formula  case  functional  remark  result
H-terminated Si(110) (one H per surface Si atom)  etch step (*Si)(*SiH)2SiF + HF(g) → (*SiH)2SiF2 + *SiH (HF breaking the Si-Si back bond), 1.25 nm² cell  transition-state theory on rev-vdW-DF2//r2SCAN+rVV10  r2SCAN+rVV10 missed its lab check on barriers  decadic logarithm of the barrier-crossing frequency per vacant site in s⁻¹ from the gas at 1 Torr and 25 °C -20.4; decadic logarithm of the barrier-crossing frequency per vacant site in s⁻¹ from the gas at 1 Torr and 250 °C -10.3; decadic logarithm of the barrier-crossing frequency per vacant site in s⁻¹ from the gas at 1 Torr and 600 °C -4.8; log10 k (k in s⁻¹, reaction from the adsorbed state, 25 °C) -15.3; log10 k (k in s⁻¹, reaction from the adsorbed state, 250 °C) -3.6
α-cristobalite SiO2(101) at a single-silanol coverage of 4.9 groups/nm²  etch step (*O)3SiF + HBr(g) → (*O)2SiBrF + *OH (HBr breaking the Si-O back bond), 1.63 nm² cell  transition-state theory on RPBE//r2SCAN+rVV10  r2SCAN+rVV10 missed its lab check on barriers  decadic logarithm of the barrier-crossing frequency per vacant site in s⁻¹ from the gas at 1 Torr and 25 °C -23.8; decadic logarithm of the barrier-crossing frequency per vacant site in s⁻¹ from the gas at 1 Torr and 250 °C -12.7; decadic logarithm of the barrier-crossing frequency per vacant site in s⁻¹ from the gas at 1 Torr and 600 °C -6.7